Simulation summary

| formula | system | functional | remark | segregation energy from the same defect in bulk Al3Sc (negative if bound) [eV] |
|---|---|---|---|---|
| diffusion of the pair of substitutional P and a vacancy on Al sites along the coincidence interface of Al3Sc(111) with Ti-terminated TiN(111) | matched at 1:4 surface cells, rotated by 0°, TiN strained by -3.4% and -3.4% | RPBE | the same calculation in r2SCAN missed its lab check; an idealized interface | -0.51 |
| diffusion of the pair of substitutional W and a vacancy on Al sites along the Σ3 (112)[1-10] symmetric tilt grain boundary in L12 Al3Sc | - | PBEsol | not checked against measurements | -1.10 |